First-principles data

formula & theory & remark & exchange-reaction energy with a surface atom [eV] \\
\hline
W monomer on Cu(111) with a quarter of the first-layer atoms replaced by Ir & r2SCAN+rVV10 & the adatom is metastable, as it's lower once it enters or rearranges the surface; the added element's arrangement is assumed & -2.191 \\
one Al adatom on the Au(111) surface biaxially compressed by 1.5% & r2SCAN+rVV10 & - & -0.408 \\
Au/Pt(100) (single adatom) & r2SCAN+rVV10 & - & 0.348 \\
Cu monomer on Al(111) with a quarter of the first-layer atoms replaced by Mg & r2SCAN+rVV10 & the added element's arrangement is assumed & -0.429 \\
Ni/Ta(100) (single adatom) & r2SCAN+rVV10 & - & 1.422 \\
a single Mg adatom on Rh(110) & PBEsol & - & 0.325 \\